| formula | symmetry | system | theory | result |
|---|---|---|---|---|
| Sc₄GaS₃ | I4/mmm, tetragonal | - | phonons alone in r²SCAN, at 300 K | conduction-electron mean free path at 300 K calculated with r2SCAN plus any correction for spin-orbit interaction 11.5 nm; intrinsic (phonon-limited) resistivity ρ at 300 K 23.52 μΩ·cm |
| ScInSe₂ | R3̄m, rhombohedral | temperature: 300, bands: hse06, carriers: electrons, doping: 19 | perturbation theory (r²SCAN) | electronic relative permittivity εel provided to AMSET 10.8 |